Computed values

## cubic LaAlO3 in Pm-3m, +2.25% shear strain between [110] and [001]
GW (G0W0 from PBE) results
computed direct gap E_g,dir: 4.659 eV
lab value: unstrained LaAlO3 (perovskite, R-3c): band gap 5.6 eV

## Na2O4PbZn in #20
HSE06@PBE results
computed direct gap E_g,dir: 2.328 eV

## Zn3STe2 in C222, -1.2% biaxial strain in the (001) plane
DFT-PBEsol results
computed direct gap E_g,dir: 1.059 eV

## AlBaHSi in #156, under biaxial strain of -0.8% in the (0001) plane
DFT-HSE06 results
computed direct gap E_g,dir: 1.817 eV

## ordered ZrI1.5Br1.5 in #6
DFT-HSE06 results
computed direct gap E_g,dir: 0.622 eV

## CO2 in #96
PBE0 results
computed direct gap E_g,dir: 9.797 eV

## rhombohedral I3Sb, under biaxial strain of +3% in the (0001) plane
HSE06@PBE results
computed direct gap E_g,dir: 2.519 eV
lab value: unstrained I3Sb (R-3): band gap 2.3 eV

## GaInO3 in #161, uniaxial strain ε = +4.5% along [0001]
PBE+D3(BJ) results
computed direct gap E_g,dir: 1.630 eV
lab value: unstrained GaInO3 (β-Ga2O3 type, C2/m): band gap 3.3 eV (approximate)

## AlO3Sc in #161
DFT-r2SCAN results
computed direct gap E_g,dir: 5.333 eV

## geikielite (MgO3Ti)
DFT-HSE06 results
computed direct gap E_g,dir: 5.326 eV
lab value: band gap 3.7 eV (298 K)

## K2Te in #225
GW (G0W0 from PBE) results
computed direct gap E_g,dir: 3.684 eV

## AlGaLi2O4 in #20, under biaxial strain of +2% in the (001) plane
HSE06@PBE results
computed direct gap E_g,dir: 5.388 eV